Calculated properties

* Rb$_2$LaYO$_4$ in P2/m, monoclinic: SCAN hole mass (harmonic mean over directions) 1.143 m_e
* Y$_4$Te$_3$S$_4$ in C2/m, monoclinic: OFR2 (remark: doubtful) hole mass (harmonic mean over directions) 0.601 m_e
* K$_2$NaTa$_3$O$_9$ in P-3m1, trigonal: MN15-L (remark: doubtful) hole mass (harmonic mean over directions) 1.457 m_e
* Cs$_2$Na$_2$SIBr in I4mm, tetragonal: r²SCAN (remark: doubtful) hole mass (harmonic mean over directions) 3.004 m_e
* monoclinic BaHfSiO₅ in C2/c: r²SCAN (remark: doubtful: two programs disagree under PBEsol) hole mass (harmonic mean over directions) 1.526 m_e
* FrRb$_2$Ag$_3$Bi$_2$ in R-3m, rhombohedral: MS0 hole mass (harmonic mean over directions) 0.527 m_e
* K2HOCl in P21/m: SCAN+rVV10 (remark: doubtful) hole mass (harmonic mean over directions) 3.605 m_e
* BeMn$_2$O$_8$ in P-3m1, trigonal: r2SCAN+D3(BJ) (remark: doubtful) hole mass (harmonic mean over directions) 1.973 m_e